formula	symmetry	method	result
RbCuCdS2	Cmme	r2SCAN+rVV10	electron mass (along b) 0.31 m_e; electron mass (along a) 0.42 m_e; electron mass (along c) 0.65 m_e
Li2NpS3	C2/m	r²SCAN	electron mass (at 4° from a) 37 m_e; electron mass (along b) 41 m_e
NH4Li2Be2F7	#62	r²SCAN	electron mass (along b) 0.64 m_e; electron mass (along c) 0.65 m_e; electron mass (along a) 0.67 m_e
CdLaCsS3	#63	r2SCAN+rVV10	electron mass (along a) 0.30 m_e; electron mass (along c) 0.35 m_e; electron mass (along b) 0.56 m_e
SrGe7P12	#148	r²SCAN	electron mass (in the ab plane) 0.97 m_e; electron mass (along c) 0.57 m_e
CrAlBi2O6	#146	r2SCAN+U	electron mass (in the ab plane) 0.49 m_e; electron mass (along c) 0.44 m_e
MnNaO4	#14	r²SCAN	electron mass (at 14° from the normal to the bc plane) 4.4 m_e; electron mass (at 14° from c) 5.2 m_e; electron mass (along b) 8.2 m_e
C5H4BrClCuN	#14	r2SCAN+rVV10	electron mass (along b) 3.9 m_e; electron mass (at 19° from a) 40 m_e
Sc3SBr4Cl3	#156	r2SCAN+rVV10	electron mass (in the ab plane) 1.4 m_e
SnCdGeO5	#15	r²SCAN	electron mass (along b) 0.26 m_e; electron mass (at 14° from [101]) 0.27 m_e; electron mass (at 9° from [10−1]) 0.30 m_e
InRuO4	P2/c	r²SCAN	electron mass (at 16° from c) 1.9 m_e; electron mass (at 16° from the normal to the bc plane) 2.9 m_e; electron mass (along b) 6.7 m_e
PtRbCsH2	#160	r2SCAN+rVV10	electron mass (in the ab plane) 0.85 m_e; electron mass (along c) 0.60 m_e
Y2SrK7B15O30	#155	r²SCAN	electron mass (in the ab plane) 0.65 m_e; electron mass (along c) 0.62 m_e
OsSc4Cl4	#15	r²SCAN	electron mass (at 23° from the normal to the ab plane) 3.4 m_e; electron mass (along b) 5.0 m_e; electron mass (at 5° from [10−1]) 6.4 m_e
SbH3SO4F6	P-1	r2SCAN+rVV10	electron mass (at 8° from a) 0.97 m_e; electron mass (at 5° from b) 1.0 m_e; electron mass (at 9° from the normal to the ab plane) 1.2 m_e
CaAgP	Pnma	r²SCAN	electron mass (along c) 0.24 m_e; electron mass (along b) 0.27 m_e; electron mass (along a) 0.29 m_e